Sn at the Mo position (SnMo) in A15 Mo$_{3}$Ge (substitution level 1/24) was studied in HSE06, where its DOS within ~0.4 eV of E$_{F}$ equals 0.425 states/eV per atom.